Calculated properties

Crystal & System & Method & Remark & Result \\
\hline
β-Si3N4(0001) bearing 6.0 NH2 groups and 6.0 NH groups per nm² & reaction N-H* + SiH2(NHtBu)2 → N-SiH2(NHtBu)* + tBuNH2 (first ligand exchange), 1.50 nm² cell & ωB97M-V//r²SCAN+rVV10 with a CCSD(T) cluster correction & r2SCAN+rVV10 missed its lab check on barriers & activation barrier (from the adsorbed state) 1.60 eV; transition-state energy (relative to the separated reactants) 0.86 eV; reverse barrier (from the adsorbed products) 1.94 eV; overall barrier (largest rise from any state to a later one, desorption included) 1.60 eV \\
Cu2O(100) with 5.6×10¹⁴ cm⁻² bridging OH (copper native oxide model) & reaction C4H9S* → C4H8 + SH* at a full inhibitor layer of butanethiol (bound by BuSH + OH* → C4H9S* + H2O; 5.6 per nm²), 1.43 nm² cell & optB88-vdW//r²SCAN+rVV10 & r2SCAN+rVV10 missed its lab check on layers' densities and losses & activation barrier 2.52 eV; reaction energy (to the adsorbed products) 0.89 eV; reaction energy (to the separated products) 1.53 eV; desorption energy of the gaseous product 0.64 eV \\
otherwise H-covered 4H-SiC(000-1) with bilayer steps & reaction GeH4(g) → GeH3* + H* (dissociative adsorption; GeH3 goes to the C atom and H to the Si atom) at an atom of a step's edge and the lower terrace's nearest (bare Si and bare C), 2.62 nm² cell & r²SCAN+rVV10 & this method missed its lab check on barriers; no saddle was found; the barrier from the intact adsorbed state is unknown & activation barrier (from the start of the path) 0.00 eV \\
H-terminated Si(100)-(2×1), one H per surface dimer atom & reaction AcOH → OAc* + H* (by O-H scission, opening one of the surface's Si-Si bonds; AcOH = acetic acid), 1.18 nm² cell & r²SCAN+rVV10 & this method missed its lab check on barriers & activation barrier (from the adsorbed state) 1.45 eV; transition-state energy (relative to the separated reactants) 1.09 eV \\